Calculated properties

A Zn atom (bonded to 4 O; 3.93 Å from the defect) at an O vacancy (charge 0; the missing O was bonded to 1 Ga and 2 Zn; nearest metals Ga at 1.6 Å, Zn at 1.7 Å, Zn at 2.1 Å, Zn at 2.9 Å and Ga at 3.0 Å) in InGaZnO₄ in a low-density amorphous state at 5.24 g/cm³ was studied in r²SCAN (remark: such values missed their lab check; a learned potential made the glass; includes a lasting rearrangement of the glass), where its nuclear quadrupole coupling constant C_Q of ⁶⁷Zn equals 21.9 MHz and its electric-field-gradient (EFG) asymmetry η equals 0.54.
Within HSE06 on r2SCAN geometries, a Zn atom (bonded to 4 O; 3.49 Å from the defect) at an O vacancy holding one H (charge -1; as H on metal; the missing O was bonded to 1 In and 3 Zn; nearest metals Zn at 1.5 Å, Zn at 2.0 Å, Zn at 2.1 Å, In at 2.1 Å and In at 3.5 Å) in a-InZnO (In:Zn = 1:3) (remark: such values missed their lab check; a learned potential made the glass; it may ionize in a larger cell; metals trap two of the electrons, and in HSE06 such forms are almost never as stable as charge +1) is found to have a nuclear quadrupole coupling constant C_Q of ⁶⁷Zn of 20.9 MHz.
Within r²SCAN, a Zn atom (bonded to 5 O; to 4 O without the defect; 3.16 Å from the defect) at interstitial H (charge +1; as a hydroxyl; nearest metals Zn at 2.3 Å, Zn at 2.4 Å, Ga at 2.5 Å, Zn at 2.5 Å and Zn at 2.6 Å) in a-GaZnO (Ga:Zn = 1:2) (remark: such values missed their lab check; a learned potential made the glass) is found to have a nuclear quadrupole coupling constant C_Q of ⁶⁷Zn of 18.2 MHz and an electric-field-gradient (EFG) asymmetry η of 0.66.
Within LAK on r2SCAN geometries, a Zn atom (bonded to 4 O at 1.90 to 2.11 Å) in amorphous InGaZnO_x (In/Ga/Zn molar ratio 2/1/1) (defect-free, quenched sample 7) (remark: such values missed their lab check; a learned potential made the glass) is found to have a nuclear quadrupole coupling constant C_Q of ⁶⁷Zn of 30.8 MHz.
Within LAK on r2SCAN geometries, a Zn atom (bonded to 4 O and 1 H; to 5 O without the defect; 1.94 Å from the defect) at an O vacancy holding one H (charge +1; as H on metal; the missing O was bonded to 1 In and 2 Zn; nearest metals Zn at 1.9 Å, In at 2.0 Å, Zn at 2.0 Å, In at 3.2 Å and Zn at 3.3 Å) in a-InZnO (In:Zn = 1:2) (remark: such values missed their lab check; a learned potential made the glass) is found to have a nuclear quadrupole coupling constant C_Q of ⁶⁷Zn of -10.6 MHz.
Within r2SCAN with semicore states, a Zn atom (bonded to 4 O at 1.87 to 2.17 Å) in amorphous In-Ga-Zn oxide (In:Ga:Zn = 1:1:2) (defect-free, quenched sample 1) (remark: such values missed their lab check; a learned potential made the glass; the sign means little, as η is near 1) is found to have a nuclear quadrupole coupling constant C_Q of ⁶⁷Zn of 29.1 MHz.
A Zn atom (bonded to 4 O; 3.68 Å from the defect) at interstitial H (charge +1; as a hydroxyl; nearest metals Ga at 2.4 Å, Zn at 2.5 Å, Ga at 3.1 Å, In at 3.2 Å and Zn at 3.7 Å) in amorphous In-Ga-Zn oxide (In:Ga:Zn = 3:2:1) was studied in LAK on r2SCAN geometries (remark: such values missed their lab check; a learned potential made the glass), where its nuclear quadrupole coupling constant C_Q of ⁶⁷Zn equals 21.0 MHz.
A Zn atom (bonded to 5 O; 2.85 Å from the defect) at interstitial H (charge -1; as H on metal; nearest metals Zn at 1.8 Å, In at 1.8 Å, Ga at 2.6 Å, Zn at 2.9 Å and Zn at 3.0 Å) in amorphous InGaZnO_x (In/Ga/Zn molar ratio 1/3/2) was studied in HSE06 on r2SCAN geometries (remark: such values missed their lab check; a learned potential made the glass; usually not the lowest form at this charge), where its nuclear quadrupole coupling constant C_Q of ⁶⁷Zn equals -21.0 MHz.